{"compound": "BaMgAsBr", "space_group": "P4/nmm", "method": "DFT (r2SCAN)", "calculated direct band gap [eV]": 1.800}
{"compound": "monoclinic ordered Cs0.5K0.5PO2", "space_group": "C2", "method": "DFT (PBEsol)", "calculated direct band gap [eV]": 2.828}